Formula; Case; Theory; Remark; ε(+2/+1) − E_VBM, a-Si3N4 [eV]
W replacing Si near the interface of a SiO2 overlayer on Si3N4; z = 1.2 Å into a-SiO2 (z = 0 at interface 2), bonding neighbors: 1 N, 3 O; TASK; "one site in one model; one charge is only metastable; the same calculation in HSE06 missed its lab check"; -0.81